Calculated properties

We ran r²SCAN on AuLiNa₂ (No. 67) and found that its crystal density is 3.99 g/cm3, its energy relative to competing phases is 81 meV per atom, its cohesive energy (E_coh) is 1.99 eV per atom and its total DOS at the Fermi energy is 0.35 per eV per atom.
We ran r²SCAN on Ga₂InPbSr (No. 119) and found that its crystal density is 6.89 g/cm3, its energy relative to competing phases is 87 meV per atom, its cohesive energy (E_coh) is 2.88 eV per atom and its total DOS at the Fermi energy is 0.27 per eV per atom.
When Ac₄Bi₃Pb (No. 166) is calculated with r2SCAN+rVV10, the crystal density is 8.95 g/cm3, the cohesive energy (E_coh) is 4.37 eV per atom and the total DOS at the Fermi energy is 0.351 per eV per atom.
We ran r²SCAN on LiScIrAl (F-43m) and found that its crystal density is 7.32 g/cm3, its energy relative to competing phases is 28 meV per atom, its cohesive energy (E_coh) is 4.85 eV per atom and its total DOS at the Fermi energy is 0.63 per eV per atom.
We ran r²SCAN on H₄KPd₂Sr (No. 123) and found that its crystal density is 5.08 g/cm3, its energy relative to competing phases is 36 meV per atom, its cohesive energy (E_coh) is 2.97 eV per atom and its total DOS at the Fermi energy is 0.15 per eV per atom.
We ran r²SCAN on NbS₂Sn₂ (No. 160) and found that its crystal density is 5.89 g/cm3, its energy relative to competing phases is 83 meV per atom, its cohesive energy (E_coh) is 4.48 eV per atom and its total DOS at the Fermi energy is 0.36 per eV per atom.
We ran r2SCAN+rVV10 on Rb3AuPb4 (Imm2) and found that its crystal density is 6.57 g/cm3 and its energy relative to competing phases is 27 meV per atom.
We ran r²SCAN on AuLiNa₂Te₂ (No. 72) and found that its crystal density is 4.83 g/cm3, its energy relative to competing phases is 29 meV per atom and its cohesive energy (E_coh) is 2.82 eV per atom.
We ran r²SCAN on NaLaCd2O4 (C2/c) and found that its crystal density is 6.59 g/cm3, its energy relative to competing phases is 24 meV per atom and its cohesive energy (E_coh) is 4.36 eV per atom.
When Br₃NaNb₂O₄ (No. 35) is calculated with r2SCAN+rVV10, the crystal density is 4.01 g/cm3, the energy relative to competing phases is 68 meV per atom and the cohesive energy (E_coh) is 5.24 eV per atom.
When Ag₃AuCs₄I₈ (No. 1) is calculated with r2SCAN+rVV10, the crystal density is 5.27 g/cm3 and the cohesive energy (E_coh) is 2.74 eV per atom.
We ran r²SCAN on CaLuNi (Cmcm) and found that its crystal density is 5.86 g/cm3, its energy relative to competing phases is 51 meV per atom, its cohesive energy (E_coh) is 3.94 eV per atom and its total DOS at the Fermi energy is 0.68 per eV per atom.
When GeLi₂Pd (No. 216) is calculated with r²SCAN, the crystal density is 5.86 g/cm3, the energy relative to competing phases is -23 meV per atom, the cohesive energy (E_coh) is 3.33 eV per atom and the total DOS at the Fermi energy is 0.33 per eV per atom.
We ran r²SCAN on B₂Co₃Zr (No. 191) and found that its crystal density is 7.90 g/cm3, its energy relative to competing phases is 57 meV per atom, its cohesive energy (E_coh) is 5.85 eV per atom and its total DOS at the Fermi energy is 0.49 per eV per atom.
We ran r²SCAN on Al₂BaF₈ (No. 139) and found that its crystal density is 3.57 g/cm3, its energy relative to competing phases is 41 meV per atom and its cohesive energy (E_coh) is 5.43 eV per atom.
We ran r2SCAN+rVV10 on BiRbSr (No. 129) and found that its crystal density is 4.51 g/cm3, its energy relative to competing phases is 25 meV per atom and its cohesive energy (E_coh) is 2.63 eV per atom.
We ran r²SCAN on delafossite copper scandium oxide (No. 166) and found that its crystal density is 4.57 g/cm3.
We ran r2SCAN+rVV10 on Ba₂CrN₃Sr (No. 11) and found that its crystal density is 4.97 g/cm3, its energy relative to competing phases is 12 meV per atom, its cohesive energy (E_coh) is 4.50 eV per atom and its total DOS at the Fermi energy is 0.13 per eV per atom.
We ran r²SCAN on Cd₂In₂LaLu (No. 156) and found that its crystal density is 8.17 g/cm3, its energy relative to competing phases is -8 meV per atom, its cohesive energy (E_coh) is 3.06 eV per atom and its total DOS at the Fermi energy is 0.16 per eV per atom.
We ran r²SCAN on SnIr2Se3 (P21) and found that its crystal density is 10.68 g/cm3, its energy relative to competing phases is 73 meV per atom, its cohesive energy (E_coh) is 4.54 eV per atom and its total DOS at the Fermi energy is 0.12 per eV per atom.
When BiBrF₂ (No. 59) is calculated with vdW-DF-cx, the crystal density is 6.10 g/cm3.
We ran r2SCAN+rVV10 on Au₂Cl₈Pb (No. 97) and found that its crystal density is 5.05 g/cm3, its energy relative to competing phases is -16 meV per atom and its cohesive energy (E_coh) is 2.68 eV per atom.
We ran r2SCAN+rVV10 on NaScSe₂ (No. 166) and found that its crystal density is 4.15 g/cm3, its energy relative to competing phases is -143 meV per atom and its cohesive energy (E_coh) is 4.54 eV per atom.
When Cu₂LiO₄V (No. 111) is calculated with r²SCAN, the crystal density is 4.66 g/cm3, the energy relative to competing phases is 38 meV per atom and the cohesive energy (E_coh) is 4.92 eV per atom.